Simulation summary

[transition-state theory on rev-vdW-DF2//r2SCAN+rVV10 (no better than guessing on published processes)] adsorbate-free W(110) against non-crystalline Si3N4 with 4.3 NH2 and 4.3 NH per square nanometre, initial uptake of tetrakis(dimethylamido)hafnium after the inhibitor hexamethyldisilazane (100 Pa; a layer with a one-molecule gap in each cell wherever it stays), p_precursor = 10 Pa (remark: this method missed its lab check on sticking probabilities; first steps on ideal surfaces, not a film's selectivity; one patch of a glass that a learned potential made; the slab has a lower form; this approach missed its lab check on selectivity): base-10 logarithm of the uptake rate on W(110) relative to Si3N4 at 150 °C = 3.1, base-10 logarithm of the uptake rate on W(110) relative to Si3N4 at 250 °C = 2.7, base-10 logarithm of the uptake rate on W(110) relative to Si3N4 at 350 °C = 2.2